According to r²SCAN, orthorhombic Ho2ReB6 (No. 55) has a plasma frequency of 2.35 eV, a root mean square (RMS) electron velocity on the Fermi surface of 3.54 ×10⁵ m/s, a product of electrical resistivity ρ and carrier mean free path λ of 34.5 ×10⁻¹⁶ Ω m², a min. plasma freq. of 1.29 eV, a maximum plasma frequency of 3.37 eV and a product of resistivity and electron mean free path along the most favourable axis of 17.0 ×10⁻¹⁶ Ω m².

According to r²SCAN, Zr6Fe2In (Immm) has a Zr 4d partial density of states at the Fermi level per eV per Zr atom of 0.87, a Fe 3d partial density of states at the Fermi level per eV per Fe atom of 0.65, an In 5s partial density of states at the Fermi level per eV per In atom of 0.021 and an In 5p partial density of states at the Fermi level per eV per In atom of 0.33.

According to r²SCAN+U shifted to the HSE06 gap, triclinic Ca4MnFe3Si10O30 (No. 1) has a theoretical energy difference ΔE (absorption onset minus band gap) of 0.59 eV, a direct absorption edge (α = 10 μm⁻¹) of 5.09 eV, a direct-transition absorption coefficient α(589 nm) of 0.00 per μm and a theoretical maximum power conversion efficiency of a 0.5 μm thick solar cell from direct absorption of 4.7 %.

According to r²SCAN, tetragonal Au4Zn3Al (No. 139) has a V/N of 15.7 Å3/atom.

At the r²SCAN level, tetragonal WNi5Zn4 (No. 123) shows a Fermi-level DOS including spin-orbit effects of 0.40 per eV per atom and a cohesive energy Ec including the spin-orbit interaction of 3.82 eV/atom.

At the r²SCAN level, monoclinic Zr4CS (No. 12) shows a colour parameter L* of 75, a CIELAB a* (+ red, − green) of -1, a b* of 7 and a chroma (C*ab) of 7.

At the r²SCAN level, tetragonal Sr2Pt4GaAs3 (No. 115) shows a Sr 4d partial density of states at the Fermi level per eV per Sr atom of 0.43, a Pt 5d partial density of states at the Fermi level per eV per Pt atom of 0.47, a Ga 4s partial density of states at the Fermi level per eV per Ga atom of 0.091, a Ga 4p partial density of states at the Fermi level per eV per Ga atom of 0.48, an As 4s partial density of states at the Fermi level per eV per As atom of 0.070 and an As 4p partial density of states at the Fermi level per eV per As atom of 0.50.

At the r²SCAN+rVV10 level, monoclinic C3H5N9O3 (No. 4) shows a formation energy per atom of -0.03 eV/atom.

At the r²SCAN level, Ca3Ga3Al (C2/m) shows a product of resistivity and electron mean free path along the least favourable axis of 42.9 ×10⁻¹⁶ Ω m².

At the r²SCAN level, rhombohedral InZrS2 (No. 160) shows a C_abs/V of a small sphere in water (400–700 nm) of 13 μm²/μm³ and a C_abs/V of a small sphere in water (700–1350 nm) of 14 μm²/μm³.

According to r²SCAN, cubic LaRh4Bi (No. 216) has a formation energy per atom of -0.35 eV/atom.

According to r²SCAN, monoclinic SrS3O10 (No. 14) has an elastic tensor component C11 of 46.0 GPa, an elastic tensor component C12 of 17.5 GPa, an elastic tensor component C13 of 6.4 GPa, an elastic tensor component C22 of 54.3 GPa, an elastic tensor component C23 of 18.8 GPa and an elastic tensor component C33 of 43.3 GPa.

According to r²SCAN, monoclinic CaTaBO5 (No. 15) has an energy above the ground-state hull of 89 meV atom⁻¹, an E_coh per atom of 6.85 eV/atom, a D_calc of 5.86 g/cm³ and a formation energy with SOC of -3.044 eV/atom.

At the r²SCAN level, cubic potassium magnesium hydride (No. 221) shows a Bader volume averaged over K sites of 18.8 Å^3, a Bader volume averaged over Mg sites of 6.1 Å^3 and a Bader volume averaged over H sites of 12.9 Å^3.

According to r²SCAN, Pd5AlP (P4/mmm) has a distance between the nearest palladium and phosphorus atoms of 2.41 angstrom and a distance between the nearest palladium and aluminum atoms of 2.75 angstrom.

At the r²SCAN level, Fe3CuSb8 (P2/m) shows a max. atomic-sphere spin moment ms of 2.10 μ_B.

According to r²SCAN+rVV10, TlBaScCl6 (P-31c) has an energy above the ground-state hull of 71 meV atom⁻¹, an E_coh per atom of 4.19 eV/atom, a D_calc of 3.50 g/cm³ and a formation energy with SOC of -2.321 eV/atom.

According to r²SCAN, trigonal KCoIO6 (No. 149) has an ab-plane hole mass of 12 m_e.

At the r²SCAN level, monoclinic PdP2O7 (No. 14) shows a VB1–VB2 splitting of 0.09 eV.

At the r²SCAN level, orthorhombic Nb3V3Ir2 (No. 25) shows a Fermi-level DOS including spin-orbit effects of 0.57 per eV per atom and a cohesive energy Ec including the spin-orbit interaction of 6.18 eV/atom.

According to r²SCAN, NbRh3Zn2 (Cmmm) has a Nb 4d partial density of states at the Fermi level per eV per Nb atom of 0.44, a Rh 4d partial density of states at the Fermi level per eV per Rh atom of 0.33 and a Zn 3d partial density of states at the Fermi level per eV per Zn atom of 0.005.

According to r²SCAN+rVV10, C14H10Cl3NO4 (C2) has an a-axis hole effective mass of 2.8 m_e and a hole effective mass along b of 6.8 m_e.

At the HSE level, Na2HgS2 (Pbca) shows a theoretical direct band gap of 3.34 eV, a bandgap calculated with spin–orbit coupling (SOC) of 3.30 eV and a theoretical smallest same-k valence-to-conduction gap with SOC of 3.35 eV.

At the r²SCAN+rVV10 level, triclinic C20H20Br4I2N4 (No. 2) shows a G of 5.1 GPa, a Young's modulus of 13.6 GPa, a transverse contraction ratio of 0.33, a D_calc of 2.50 g/cm³, a bulk modulus of 12.5 GPa and an AU of 8.2.

At the r²SCAN level, trigonal K3Cu2Cl9 (No. 164) shows an energy above the ground-state hull of 39 meV atom⁻¹, an E_coh per atom of 2.85 eV/atom and a D_calc of 2.79 g/cm³.

At the r²SCAN level, hexagonal Ca2CuAl3 (No. 194) shows a Vzz(Ca) of 0.63 ×10²¹ V/m², a Ca quadrupolar asymmetry parameter ηQ of 0.00, a Ca quadrupolar coupling magnitude of 0.623 MHz, a highest pure quadrupole resonance frequency of calcium of 0.134 MHz, a Vzz(Cu) of 1.08 ×10²¹ V/m² and a Cu quadrupolar asymmetry parameter ηQ of 0.00.

At the r²SCAN level, Y2Ni7Sn3 (Cmce) shows a net magnetic moment μ of 0.00 Bohr magnetons per atom.

At the r²SCAN level, orthorhombic TaPtCu (No. 44) shows an elastic tensor component C11 of 392 GPa, an elastic tensor component C12 of 193 GPa, an elastic tensor component C13 of 106 GPa, an elastic tensor component C22 of 312 GPa, an elastic tensor component C23 of 203 GPa and an elastic tensor component C33 of 432 GPa.

According to r²SCAN, orthorhombic Ti3GaC (No. 47) has a V/N of 14.4 Å3/atom.

According to r²SCAN, monoclinic RbCmW2O8 (No. 15) has a tungsten 5d occupation number per atom of 3.1, a tungsten 5d band centre (filled states only, valence band top at zero) of -4.36 eV, an oxygen 2p occupation number per atom of 4.8 and an oxygen 2p band centre (filled states only, valence band top at zero) of -2.66 eV.

According to r²SCAN, tetragonal NaGdMo2O8 (No. 82) has a V/N of 12.9 Å3/atom.

According to r²SCAN, tetragonal ordered PdPtSe0.5S1.5 (No. 115) has a formation energy per atom of -0.47 eV/atom.